Formula; Case; Method; Remark; Result
(0001) face of ruthenium with 25% of its hcp hollows filled by oxygen in a 2×2 superstructure; "C atom (bonded to 2 H, N and C; C-N 1.46 Å, C-C 1.51 Å; one of 2 alike) of intact adsorbed NEt3, 0.99 nm⁻² coverage"; r2SCAN ΔSCF on r2SCAN+rVV10 geometries; its lab check passed, but had no case like this; C 1s core-level binding energy relative to EF (calibrated against one experimental peak) 285.36 eV
amorphous SiO2 with 4.1 Si-CH3 per nm²; "C atom (in C6H10; bonded to 2 C, and to C of the surface) of reacted 3-hexyne (turned into C7H13 (with CH3 from the slab, on Si)), coverage 0.69 per nm²"; HSE06 ΔSCF on r2SCAN+rVV10 geometries; "its lab check passed, but had no case like this; one small patch, and a learned potential made the glass; other products may be lower"; binding energy Eb of the carbon 1s level with respect to the vacuum level of the surface without adsorbates (calibrated to one measured line) 289.57 eV
H-terminated Si(100)-(2×1) (one H per dimer atom); "C atom (in C4H12NSi; bonded to 3 H and C; one of 2 alike) of the adsorbed product of the step Si-H* + SiH2(NEt2)2 → Si-SiH2(NEt2)* + HNEt2, 0.85 nm⁻² coverage"; HSE06 ΔSCF on r2SCAN+rVV10 geometries; "its lab check passed, but had no case like this; the product may have lower forms"; binding energy Eb of the carbon 1s level with respect to the vacuum level of the surface without adsorbates (calibrated to one measured line) 289.43 eV
bare (110)-oriented molybdenum surface; "C atom (in C2H6Al; bonded to 3 H and Al) of reacted AlMe2Cl (split into C2H6Al (on Mo) and Cl (on Mo)), 0.89 nm⁻² coverage"; PBEsol ΔSCF on r2SCAN+rVV10 geometries; "its lab check passed, but had no case like this; other products may be lower"; C 1s core-level binding energy relative to EF (calibrated against one experimental peak) 283.36 eV
pristine AlN(101̄0); C atom (bonded to 2 H and C, and to Al of the surface) of intact adsorbed C2H4, 1.08 nm⁻² coverage; HSE06 ΔSCF on r2SCAN+rVV10 geometries; its lab check passed, but had no case like this; binding energy Eb of the carbon 1s level with respect to the vacuum level of the surface without adsorbates (calibrated to one measured line) 287.90 eV
bare CoSi2(111), ending in a Si-Co-Si trilayer; "C atom (in CH3; bonded to 3 H, and to Si of the surface; one of 2 alike) of reacted AlMe3 (split into CH3Al (on Co and Si) and 2 × CH3 (on Si)), coverage 0.91 per nm²"; PBEsol ΔSCF on r2SCAN+rVV10 geometries; "its lab check passed, but had no case like this; other products may be lower"; C 1s core-level binding energy relative to EF (calibrated against one experimental peak) 283.45 eV
HfO₂(1̄11) (monoclinic, clean surface); C atom (bonded to 3 H and Al) of intact adsorbed AlMe2Cl, 0.76 nm⁻² coverage; r2SCAN ΔSCF on r2SCAN+rVV10 geometries; its lab check passed, but had no case like this; binding energy Eb of the carbon 1s level with respect to the vacuum level of the surface without adsorbates (calibrated to one measured line) 288.46 eV
Al₂O₃(0001) (α phase, clean surface); "C atom (in C3H5O2; bonded to 3 H and C) of reacted EtCOOH (split into C3H5O2 (on Al) and H (on O)), 0.73 nm⁻² coverage"; HSE06 ΔSCF on r2SCAN+rVV10 geometries; other products may be lower; binding energy Eb of the carbon 1s level with respect to the vacuum level of the surface without adsorbates (calibrated to one measured line) 290.35 eV
p(2×2)-O/Ir(111) (0.25 ML, fcc hollow); "C atom (bonded to 2 H and 2 C; 2.5 Å above the adsorbate-free surface's top heavy atom) of intact adsorbed Ru(EtCp)2, 0.98 nm⁻² coverage"; RPBE ΔSCF on r2SCAN+rVV10 geometries; "its lab check passed, but had no case like this; partly dissociated, with a bond stretched by over 18%; the hole is probably overscreened in this small cell"; C 1s core-level binding energy relative to EF (calibrated against one experimental peak) 284.83 eV
non-crystalline Si₃N₄ functionalized with NH₂ at 4.3 groups/nm² and NH at 4.3 groups/nm²; "C atom (bonded to 3 H and C; one of 3 alike) of intact adsorbed GaEt3, 0.86 nm⁻² coverage"; HSE06 ΔSCF on r2SCAN+rVV10 geometries; "its lab check passed, but had no case like this; one small patch, and a learned potential made the glass; the surface is metastable, as it has a lower form"; binding energy Eb of the carbon 1s level with respect to the vacuum level of the surface without adsorbates (calibrated to one measured line) 288.65 eV
bare (111)-oriented copper surface; "C atom (in C5H5; bonded to H and 2 C) of reacted MgCp2 (split into C5H5Mg (on Cu) and C5H5 (on Cu)), 1.14 nm⁻² coverage"; r2SCAN ΔSCF on r2SCAN+rVV10 geometries; "its lab check passed, but had no case like this; other products may be lower"; C 1s core-level binding energy relative to EF (calibrated against one experimental peak) 284.22 eV
gaseous benzotriazole; "C atom (bonded to N and 2 C; C-N 1.36 Å, C-C 1.39 to 1.41 Å), molecule in vacuo"; HSE06 ΔSCF on r2SCAN+rVV10 geometries; -; "EB(C 1s) (E_vac = 0, calibrated to one experimental line) 291.87 eV; C 1s chemical shift referenced to the carbon atom bonded to 4 H in the free CH₄ molecule 1.03 eV"